transition-state theory on rev-vdW-DF2//r²SCAN+rVV10 (no better than guessing on published processes) gives the initial uptake of MoCl5 with no inhibitor on bare Mo(110) versus bare amorphous HfO2 (precursor at 10 Pa) (remark: this method missed its lab check on sticking probabilities; first steps on ideal surfaces, not a film's selectivity; one patch of a glass that a learned potential made; this approach missed its lab check on selectivity; uptake on Mo(110) may be too high; uptake on bare HfO2 may be too high) a log10 of the uptake rate on Mo(110) over that on bare HfO2 (250 °C) of 0.0, a log10 of the uptake rate on Mo(110) over that on bare HfO2 (400 °C) of 0.0 and a log10 of the uptake rate on Mo(110) over that on bare HfO2 (550 °C) of 0.0.